PBE0-D3(BJ) on r²SCAN+rVV10 geometries predicts that one CO2 molecule in amorphous As₂Se₃ network (at the bottleneck of one simulation cell, centered 1.16 Å from the nearest atom of the unperturbed glass, shortest guest–host contact O···As 2.84 Å) (remark: not checked against measurements; a learned potential made the glass) has an overall permeation barrier along the optimal minimum-energy path (MEP) through the glass, referenced to the isolated gas species of 0.86 eV and a migration barrier from the lowest-energy site to the highest saddle point on the most favorable path through the glass of 0.95 eV.
RPBE ΔSCF on r²SCAN+rVV10 geometries gives a surface Ru atom (bonded to 9 Ru, and to Br and Ti of the adsorbate; 1.2 Å below the adsorbate-free surface's top heavy atom) beside intact adsorbed TiBr4 on (2×2)-O/Ru(0001) (0.25 ML, hcp hollow) (surface concentration Γ = 0.99 nm⁻²) (remark: its lab check passed, but had no case like this; partly dissociated, with a bond stretched by over 18%; at best metastable, as a reacted form is lower; a bond of the surface opens) a Ru 3d5/2 BE (vs. EF, one-point calibration to experiment) of 279.78 eV and a ΔBE(Ru 3d5/2) vs. the substrate peak of -0.21 eV.
r²SCAN+rVV10 gives the reaction Si-Si + H2 → Si-H + H-Si of one molecule with one Si-Si bond in amorphous Si₄₀O₇₀ (SiOₓ, x = 1.75) (one 2.37 Å Si–Si bond selected for low transition-state and low product energies, attacked Si with 3 O and 1 Si neighbours, leaving Si with 3 O and 1 Si neighbours at 107°, 110° and 112° to the bond) (remark: not checked against measurements; the glass is a bond-switching model) a relative energy ΔE of the reactant complex (free gas + empty glass = 0) of -0.11 eV.
HSE06-D3(BJ) on r²SCAN+rVV10 geometries predicts that a bilayer of WSiGeN4 (N-Ge-N-W-N-Si-N from the bottom) on WSi2N4 midway between AbBcBbA BcCaCcB and AbBcBbA CaAbAaC stacking (registry given bottom first, anions in caps, strained to a shared lattice constant a) (remark: not checked against measurements) has a potential step ΔV (upper minus lower vacuum) of 572.1 mV.
rev-vdW-DF2 gives monolayer GaSe-type AlTe on a polar α-In₂Se₃-type In₂S₃ monolayer ((1×1)/(1×1) cell, polar layer strained to fit, dipole directed at the GaSe-type AlTe on the fourfold-metal side) (remark: not checked against measurements; sensitive to the choice of valence shells) an interlayer binding energy per unit area of 16.67 meV/Å² and a distance from the top atomic plane of the lower layer to the bottom atomic plane of the upper layer of 3.060 Å.
r2SCAN meta-GGA predicts that the Σ3 (111)[11̄0] symmetric tilt CSL boundary in CsCl-type IrAl with Al substituted by Mo (1 solute atom per 0.62 nm²) (remark: not checked against measurements; the fracture surfaces are metastable) has a Rice-Wang strengthening energy per solute atom (positive = strengthening, negative = embrittling), solute left at its as-cleaved site of 1.48 eV, a change in ideal work of separation per area, solute remaining where cleavage leaves it of 0.38 J m⁻² and a FS segregation energy of the solute from a substitutional site in bulk IrAl, solute remaining at the site exposed by cleavage (negative = bound) of -0.89 eV.
r²SCAN+rVV10 gives Cu on Mg's site in MgZnSe2 [P-4m2] (an ordered alloy) a Q_Bader(Cu), q = +1 of 0.60 e, a Q_Bader(Cu), q = 0 of 0.58 e and a Q_Bader(Cu), q = -1 of 0.40 e.
r²SCAN + T-matrix and Boltzmann transport gives the point defect Hf(Ga) in AsGa (neutral charge state, 1 unpaired electron, defect concentration 1 × 10²⁰ cm⁻³) (remark: this method missed its lab check; leaves out scattering by the defect's spin or reorientation; the force constants are rough; sensitive to a small gap between the defect's levels) a mean inverse phonon lifetime at 0.5 THz from the defect mass difference alone of 0.029 ns⁻¹, a mean inverse phonon lifetime at 1 THz from the defect mass difference alone of 0.76 ns⁻¹, a mean inverse phonon lifetime at 1.5 THz from the defect mass difference alone of 14 ns⁻¹, a mean inverse phonon lifetime at 2 THz from the defect mass difference alone of 59 ns⁻¹, a mean inverse phonon lifetime at 3 THz from the defect mass difference alone of 22 ns⁻¹ and a mean inverse phonon lifetime at 4 THz from the defect mass difference alone of 7.5 ns⁻¹.